Computed values

C₂H₆AlCl₃Se (space group Pbcm, #57) by r2SCAN+rVV10 => mean Bader basin volume (Al) 4.9 Å³, mean Bader basin volume (C) 11.2 Å³, mean Bader basin volume (H) 6.0 Å³, mean Bader basin volume (Se) 28.3 Å³, mean Bader basin volume (Cl) 34.2 Å³
hexagonal GaPd<sub>6</sub>Sn<sub>2</sub> (space group P-62m, no. 189) by DFT-r2SCAN => colour CIELAB (L*) 80, colour CIELAB (a*) -5, colour CIELAB (b*) 2, colour CIELAB (C*) 6